First-principles data

CrMnRh4Al2 (P4/mmm) by N12 -> average DOS within approximately ±0.4 eV of the Fermi level 0.604 states/eV per atom, spin polarisation of the electronic states near the Fermi level 74.39 %, largest atomic spin magnetic moment 3.501 Bohr magnetons
BaCu6As2 (P4/mmm), Ge substituting for As, 25% Ge by PBEsol+D3(BJ) -> average DOS within approximately ±0.4 eV of the Fermi level 0.343 states/eV per atom
moncheite (PtTe2), Cl(Te) defect, 1 out of 18 by vdW-DF-cx -> average DOS within approximately ±0.4 eV of the Fermi level 0.409 states/eV per atom
HfTiSe3Te (P3m1), I substituting for Te, 1 in 4 by rev-vdW-DF2 -> average DOS within approximately ±0.4 eV of the Fermi level 0.453 states/eV per atom
Pt4Ag5 (I4/mmm), Zn(Pt) defect, 1 out of 12 by HSE06 -> average DOS within approximately ±0.4 eV of the Fermi level 0.343 states/eV per atom
Fe3Ni (Fm-3m) by HSE06 -> average DOS within approximately ±0.4 eV of the Fermi level 0.195 states/eV per atom, spin polarisation of the electronic states near the Fermi level 25.93 %, largest atomic spin magnetic moment 3.281 Bohr magnetons
L12 FePd3, Pb(Fe) defect, 1 out of 8 by r2SCAN -> average DOS within approximately ±0.4 eV of the Fermi level 0.718 states/eV per atom, spin polarisation of the electronic states near the Fermi level -40.05 %, largest atomic spin magnetic moment 3.534 Bohr magnetons
Hf2PdAu3 (P4mm) by r2SCAN+SOC -> average DOS within approximately ±0.4 eV of the Fermi level 0.261 states/eV per atom
MnSe(11-20) surface (P6_3/mmc), slab thickness = 3.8 Å by r2SCAN (remark: not the ground state) -> average DOS within approximately ±0.4 eV of the Fermi level 0.371 states/eV per atom, spin polarisation of the electronic states near the Fermi level 12.77 %, largest atomic spin magnetic moment 4.235 Bohr magnetons
FeCo2PtNi4 (P4mm), neutral Pt(Co) defect, 32-atom host supercell by PBEsol -> average DOS within approximately ±0.4 eV of the Fermi level 1.087 states/eV per atom, spin polarisation of the electronic states near the Fermi level -45.40 %, total magnetization of the cell 34.37 Bohr magnetons, largest atomic spin magnetic moment 2.745 Bohr magnetons
Ti4GaGe7 (C2), Si(Ge) defect (site 1 of 5), 1 out of 28 by HSE06 -> average DOS within approximately ±0.4 eV of the Fermi level 0.210 states/eV per atom
TiSi2 (P3_212), Al(Ti) defect, 1 out of 9 by HSE06 (remark: doubtful: the average over energy may be far from the value at the Fermi level itself, and can even change the other way) -> average DOS within approximately ±0.4 eV of the Fermi level 0.297 states/eV per atom